## oxygen vacancy occupied by one hydrogen atom in amorphous InGaZnO4 (quench rate 3 K/ps), total charge -1, r(H–Zn) = 1.61 Å, r(H–In) = 2.02 Å, r(H···O) = 2.59 Å to the nearest O
r²SCAN results
remark: a learned potential made the glass; this method's wavenumbers just missed their lab check
highest H vibrational frequency in the harmonic approximation: 1609 cm-1
Bader charge of H: -0.44 e